interstitial C near the SiO2/4H-SiC interfaces on both polar faces, 0.9 Å into the amorphous SiO2 from interface 2, the C face, (000-1), of 4H-SiC against SiO2, bonded to 2 O + 1 Si at charge +1, bonded to 2 O + 2 Si at charge -2 by hybrid DFT (HSE06) (remark: one site in one model; one charge is only metastable; includes a wider rearrangement of the stack; the defect moves or rebonds away from this site; not converged with the cell's size; its depth differs with its charge; this method missed its lab check; includes rebonding) → optical charge-transition level from charge -2 to -1, relative to the 4H-SiC VBM 1.55 eV, reorganization energy in the final charge state, q = -2 → -1 2.37 eV, configuration coordinate displacement ΔQ for the -1/-2 transition 12.6 amu^½ Å